Simulation summary

[r2SCAN] Al4PtTb2Ge2 (I4/mmm): r2SCAN plasma frequency = 4.02 eV, r2SCAN resistivity of a square wire of width 8 nm at 300 K = 36.4 μΩ·cm, electrical resistivity due to phonon scattering at 77 K, calculated with Ziman's formula and the r2SCAN functional = 5.22 μΩ·cm, r2SCAN Drude scattering time τ at 300 K = 9.7 fs, phonon-limited temperature coefficient of resistivity α (300 K) = 0.360 % per K, ratio of the largest to the smallest principal resistivity calculated with r2SCAN = 4.99
[r²SCANh] Sn3Ba2O8 (C2/m) (remark: without LO-TO splitting): highest optical phonon frequency at Γ = 634 cm^-1
[GW (G0W0@r²SCAN)] Mg3NF3 (Pm-3m): calculated Eg = 7.05 eV
[r²SCAN+rVV10] NaYAs4O12 (C2/c): crystal density = 4.22 g/cm³, cohesive energy Ec = 4.69 eV/atom
[HSE06+D3] Sr2SCl2 (R-3m): calculated Eg = 4.86 eV
[linear response in r²SCAN] ZnTi3C2 MAX phase: total EPC strength = 0.29
[r²SCAN's bands fitted to HSE06's (with spin-orbit coupling)] InZnAgTe3 (C222), temperature: 900, bands: hse06, carriers: electrons, doping: 19: HSE06+SOC band gap of the bands used = 0.75 eV
[r2SCAN] calcite-type ScBO3 (R-3c): optical permittivity ε_opt = 3.63, lowest zone-center optical phonon frequency = 188 cm^-1, highest Γ-point phonon frequency including LO–TO splitting = 1383 cm^-1, average polar-mode frequency ⟨ω⟩ = 274 cm^-1
[HSE06] GaY2Te (Cmcm): crystal density = 5.90 g/cm³, decomposition energy (negative if stable) = -4 meV per atom
[HSE06] InCdON (Pca2_1): net spin moment = 0.00 μ_B/atom
[r²SCAN+rVV10] Ca3Te2S (C2/c): shear modulus = 31 GPa, Young's modulus = 76 GPa
[r2SCAN] BiRb3O4 (R3c): shear modulus = 10 GPa, Young's modulus = 26 GPa